{"formula": "the reactant complex of the gas-phase ligand exchange Rh(CH2CHCH2)3 + Zn(C2H5)2 → Rh(CH2CHCH2)2(C2H5) + Zn(CH2CHCH2)(C2H5)", "case": "singlet", "xc": "ωB97X-D3(BJ)", "Rh-C distance (bond that the reaction breaks) [Å]": 2.14, "Rh-C Mayer bond order (bond that the reaction breaks)": 1.70, "Zn-C distance (bond that the reaction breaks) [Å]": 1.98, "Zn-C Mayer bond order (bond that the reaction breaks)": 0.96, "Rh-C distance (bond that the reaction forms) [Å]": 4.23, "Rh-C Mayer bond order (bond that the reaction forms)": 0.00}
{"formula": "transition state of the gas-phase protolysis Rh(MeCp)(chd) + CH3CH2OH → Rh(CH3CH2O)(chd) + MeCpH", "case": "singlet path; MeCpH: 1-methylcyclopentadiene, chd: 1,3-cyclohexadiene", "xc": "ωB97X-D3(BJ)", "Rh-C distance (breaking bond) [Å]": 2.34, "Rh-C Mayer bond order (breaking bond)": 0.78, "H-O distance (breaking bond) [Å]": 1.31, "H-O Mayer bond order (breaking bond)": 0.33, "Rh-O distance (forming bond) [Å]": 2.04, "Rh-O Mayer bond order (forming bond)": 0.40}